Calculated properties

Ti₂PdCu₂Zn₂ (space group R3̄m) by r²SCAN => transverse wave speed cT in a polycrystalline solid 2.495 km/s, θD from the mean sound velocity 347.3 K
Sr₄MgZnSb₄ (space group Cm) by PET-MAD-S 1.6+D3(BJ) (machine-learned potential) => transverse wave speed cT in a polycrystalline solid 2.159 km/s, θD from the mean sound velocity 223.8 K
TiRuIr₂O₈ (space group Imm2) by MACE-MPA-0 (machine-learned potential) => transverse wave speed cT in a polycrystalline solid 2.896 km/s, θD from the mean sound velocity 437.1 K
Nb₄Mn₅Al (space group P4/mmm) by PBEsol => transverse wave speed cT in a polycrystalline solid 3.259 km/s, θD from the mean sound velocity 455.8 K
Cs₂KRbTe₄Se₂ (space group Cm) by PET-OMAD-S (machine-learned potential) (remark: doubtful: it relaxed to a cell whose proportions differ from the given one's by over 8%) => transverse wave speed cT in a polycrystalline solid 1.219 km/s, θD from the mean sound velocity 120.4 K
W₄Ru₆NiPt (space group P1) by MACE-MPA-0 (machine-learned potential) => transverse wave speed cT in a polycrystalline solid 2.476 km/s, θD from the mean sound velocity 338.3 K
Cu₂Pd₄AuSn (space group Amm2) by PET-MAD-S 1.6 (machine-learned potential) => transverse wave speed cT in a polycrystalline solid 1.727 km/s, θD from the mean sound velocity 234.7 K
TiSb₂P₂ (space group Amm2) by HSE06 => transverse wave speed cT in a polycrystalline solid 2.357 km/s, θD from the mean sound velocity 284.9 K
SrCaSi (space group P4/nmm) by r²SCAN => transverse wave speed cT in a polycrystalline solid 2.752 km/s, θD from the mean sound velocity 288.4 K
Mg₃CdSn₂O₈ (space group Pm) by SevenNet-l3i5 (machine-learned potential) => transverse wave speed cT in a polycrystalline solid 3.344 km/s, θD from the mean sound velocity 483.7 K
Rb2CaZn2Se2S2 (space group Cm) by SevenNet-0 (machine-learned potential) => transverse wave speed cT in a polycrystalline solid 1.791 km/s, θD from the mean sound velocity 196.9 K
KRbCoF₆ (space group F4̄3m) by CHGNet 0.3.0 (machine-learned potential) => transverse wave speed cT in a polycrystalline solid 1.343 km/s, θD from the mean sound velocity 175.5 K